DFT results

| Compound | Symmetry | Theory | Result |
|---|---|---|---|
| BiInS | Pnma | r2SCAN shifted to the HSE06 gap+SOC | theoretical absorption onset energy minus bandgap 0.18 eV; direct absorption onset at α = 10 μm⁻¹ 1.14 eV; absorption coefficient at 589 nm from direct transitions 26 per μm; theoretical maximum power conversion efficiency of a 0.5 μm thick solar cell from direct absorption 17.3 % |
| hexagonal CaHf2N3 | P63/mmc | r2SCAN meta-GGA | visible transmittance T_vis at a film thickness of 10 nm 78 %; spectral width of the hyperbolic regime 0.14 eV; interband ε2 averaged over 800–2500 nm 11 |